Calculated properties

r2SCAN gives CsLi6IrO6 (R-3m, rhombohedral) an EFG tensor eigenvalue V_zz for Ir of 28.1 ×10²¹ V/m², an EFG asymmetry parameter η at the Ir site of 0.05, an Ir quadrupolar coupling constant C_Q (absolute value) of 554 MHz and a highest pure quadrupole resonance frequency of iridium of 277 MHz.
r2SCAN gives SrIr2Al10 (Cmcm) an EFG tensor eigenvalue V_zz for Ir of 6.47 ×10²¹ V/m² and an EFG asymmetry parameter η at the Ir site of 0.58.
r²SCAN+rVV10 gives osmium oxide tetrafluoride (P2_1/c, monoclinic) an EFG tensor eigenvalue V_zz for Os of 13.3 ×10²¹ V/m², an EFG asymmetry parameter η at the Os site of 0.91, an Os quadrupolar coupling constant C_Q (absolute value) of 276 MHz and a highest pure quadrupole resonance frequency of osmium of 156 MHz.
r2SCAN gives Mg2IrPd (P4/mmm, tetragonal) an EFG tensor eigenvalue V_zz for Ir of 6.89 ×10²¹ V/m² and an EFG asymmetry parameter η at the Ir site of 0.00.
r²SCAN+rVV10 predicts that NaHgReO4 (Cmcm) has an EFG tensor eigenvalue V_zz for Hg of -3.29 ×10²¹ V/m² and an EFG asymmetry parameter η at the Hg site of 0.01.
r2SCAN predicts that Li3Pt2Si (I4_1/amd, tetragonal) has an EFG tensor eigenvalue V_zz for Pt of 24.9 ×10²¹ V/m² and an EFG asymmetry parameter η at the Pt site of 0.37.
r2SCAN predicts that MnPdAu2 (P4/mmm, tetragonal) has an EFG tensor eigenvalue V_zz for Au of -9.42 ×10²¹ V/m², an EFG asymmetry parameter η at the Au site of 0.97, an Au quadrupolar coupling constant C_Q (absolute value) of 125 MHz and a highest pure quadrupole resonance frequency of gold of 71.5 MHz.
r2SCAN predicts that Ba3AuIn3Ge2 (P-62m, hexagonal) has an EFG tensor eigenvalue V_zz for Au of -5.09 ×10²¹ V/m² and an EFG asymmetry parameter η at the Au site of 0.00.
r²SCAN+rVV10 gives LaIrI (P-3m1, trigonal) an EFG tensor eigenvalue V_zz for Ir of 15.2 ×10²¹ V/m² and an EFG asymmetry parameter η at the Ir site of 0.00.
r2SCAN gives CaMgPt4 (F-43m, cubic) an EFG tensor eigenvalue V_zz for Pt of -24.2 ×10²¹ V/m² and an EFG asymmetry parameter η at the Pt site of 0.00.
r2SCAN gives Sc2TiAuO (P4/mmm, tetragonal) an EFG tensor eigenvalue V_zz for Au of 6.04 ×10²¹ V/m², an EFG asymmetry parameter η at the Au site of 0.00, an Au quadrupolar coupling constant C_Q (absolute value) of 79.9 MHz and a highest pure quadrupole resonance frequency of gold of 40.0 MHz.
r2SCAN gives CeIrPtSi2 (P4/nmm, tetragonal) an EFG tensor eigenvalue V_zz for Ir of -6.33 ×10²¹ V/m², an EFG asymmetry parameter η at the Ir site of 0.04, an Ir quadrupolar coupling constant C_Q (absolute value) of 125 MHz and a highest pure quadrupole resonance frequency of iridium of 62.4 MHz.
r2SCAN predicts that LaMg2Au2Zn2 (R-3m, rhombohedral) has an EFG tensor eigenvalue V_zz for Au of 21.6 ×10²¹ V/m².
r2SCAN predicts that Pt6CuSn (Fm-3m) has an EFG tensor eigenvalue V_zz for Pt of 8.99 ×10²¹ V/m² and an EFG asymmetry parameter η at the Pt site of 0.87.
r2SCAN gives La3IrSn2 (Pnma, orthorhombic) an EFG tensor eigenvalue V_zz for Ir of 52.0 ×10²¹ V/m², an EFG asymmetry parameter η at the Ir site of 0.23, an Ir quadrupolar coupling constant C_Q (absolute value) of 1025 MHz and a highest pure quadrupole resonance frequency of iridium of 517 MHz.
r2SCAN predicts that Ir4Zn5 (I4/mmm, tetragonal) has an EFG tensor eigenvalue V_zz for Ir of 6.76 ×10²¹ V/m², an EFG asymmetry parameter η at the Ir site of 0.24, an Ir quadrupolar coupling constant C_Q (absolute value) of 133 MHz and a highest pure quadrupole resonance frequency of iridium of 67.3 MHz.
r2SCAN gives LaAuSi (P63/mmc) an EFG tensor eigenvalue V_zz for Au of 47.0 ×10²¹ V/m² and an EFG asymmetry parameter η at the Au site of 0.00.
r2SCAN predicts that Li7IrO6 (R3) has an EFG tensor eigenvalue V_zz for Ir of 25.6 ×10²¹ V/m², an EFG asymmetry parameter η at the Ir site of 0.20, an Ir quadrupolar coupling constant C_Q (absolute value) of 505 MHz and a highest pure quadrupole resonance frequency of iridium of 254 MHz.
r²SCAN+rVV10 gives Rb6OsP4 (P6_3mc, hexagonal) an EFG tensor eigenvalue V_zz for Os of -1.20 ×10²¹ V/m², an EFG asymmetry parameter η at the Os site of 0.40, an Os quadrupolar coupling constant C_Q (absolute value) of 25.0 MHz and a highest pure quadrupole resonance frequency of osmium of 12.8 MHz.
r2SCAN predicts that La10NiSi5 (Fmm2) has an EFG tensor eigenvalue V_zz for Ni of 7.49 ×10²¹ V/m², an EFG asymmetry parameter η at the Ni site of 0.00, a Ni quadrupolar coupling constant C_Q (absolute value) of 29.3 MHz and a highest pure quadrupole resonance frequency of nickel of 14.7 MHz.
r2SCAN gives MgTiPt4Zn2 (P4/mmm) an EFG tensor eigenvalue V_zz for Pt of -14.5 ×10²¹ V/m² and an EFG asymmetry parameter η at the Pt site of 0.42.
r2SCAN gives La3Ir2Cu4 (C2/m) an EFG tensor eigenvalue V_zz for Ir of 22.5 ×10²¹ V/m², an EFG asymmetry parameter η at the Ir site of 0.46, an Ir quadrupolar coupling constant C_Q (absolute value) of 444 MHz and a highest pure quadrupole resonance frequency of iridium of 230 MHz.
r2SCAN gives BaAu2GaSn (I-4m2, tetragonal) an EFG tensor eigenvalue V_zz for Au of 8.56 ×10²¹ V/m² and an EFG asymmetry parameter η at the Au site of 0.17.
r2SCAN predicts that Ru2Pt (I4/mmm, tetragonal) has an EFG tensor eigenvalue V_zz for Ru of -0.25 ×10²¹ V/m², a Ru quadrupolar coupling constant C_Q (absolute value) of 2.77 MHz, a highest pure quadrupole resonance frequency of ruthenium of 0.831 MHz, an EFG tensor eigenvalue V_zz for Pt of 6.63 ×10²¹ V/m² and an EFG asymmetry parameter η at the Pt site of 0.00.
r2SCAN gives YPtIn6 (P4/mmm, tetragonal) an EFG tensor eigenvalue V_zz for Pt of 2.30 ×10²¹ V/m² and an EFG asymmetry parameter η at the Pt site of 0.00.
r²SCAN+rVV10 gives Sr2HgBi2 (Cmc2_1, orthorhombic) an EFG tensor eigenvalue V_zz for Hg of 7.48 ×10²¹ V/m², an EFG asymmetry parameter η at the Hg site of 0.61, a Hg quadrupolar coupling constant C_Q (absolute value) of 70.0 MHz and a highest pure quadrupole resonance frequency of mercury of 37.1 MHz.
r²SCAN+rVV10 gives Rb2OsBr6 (I4/mmm, tetragonal) an EFG tensor eigenvalue V_zz for Os of 34.9 ×10²¹ V/m² and an EFG asymmetry parameter η at the Os site of 0.00.
r²SCAN+rVV10 predicts that CsAuTe (Pmma) has an EFG tensor eigenvalue V_zz for Au of -44.7 ×10²¹ V/m² and an EFG asymmetry parameter η at the Au site of 0.31.
r²SCAN+rVV10 predicts that Au2(SeO3)2(SeO4) (Cmc2_1, orthorhombic) has an EFG tensor eigenvalue V_zz for Au of -3.78 ×10²¹ V/m², an EFG asymmetry parameter η at the Au site of 0.38, an Au quadrupolar coupling constant C_Q (absolute value) of 50.0 MHz and a highest pure quadrupole resonance frequency of gold of 25.6 MHz.
r2SCAN gives Au2BiAs (R-3m, rhombohedral) an EFG tensor eigenvalue V_zz for Au of 3.82 ×10²¹ V/m², an EFG asymmetry parameter η at the Au site of 0.00, an Au quadrupolar coupling constant C_Q (absolute value) of 50.6 MHz and a highest pure quadrupole resonance frequency of gold of 25.3 MHz.
r2SCAN predicts that Ba5Au2Ga (I4/mcm, tetragonal) has an EFG tensor eigenvalue V_zz for Au of 16.1 ×10²¹ V/m², an EFG asymmetry parameter η at the Au site of 0.91, an Au quadrupolar coupling constant C_Q (absolute value) of 213 MHz and a highest pure quadrupole resonance frequency of gold of 120 MHz.
r2SCAN predicts that BaSrAuGeSi2 (Fmmm, orthorhombic) has an EFG tensor eigenvalue V_zz for Au of 35.7 ×10²¹ V/m², an EFG asymmetry parameter η at the Au site of 0.65, an Au quadrupolar coupling constant C_Q (absolute value) of 472 MHz and a highest pure quadrupole resonance frequency of gold of 252 MHz.